Crystal & Symmetry & Case & Theory & Remark & Result \\
\hline
tetragonal RuNiAl$_{2}$ & P4/mmm, no. 123 & (001) in-plane biaxial strain of +1% & PET-OMat-S (machine-learned potential) & without LO-TO splitting & highest phonon wavenumber at q = 0 (without LO–TO splitting) 388 cm-1 \\
triclinic Mg$_{4}$SnGeSi$_{2}$N$_{8}$ & P1, no. 1 & uniaxial [001] strain of +2% & MACE-MPA-0 (machine-learned potential) & - & strain energy 2.712 meV per atom; tension-positive uniaxial stress 3.491 GPa \\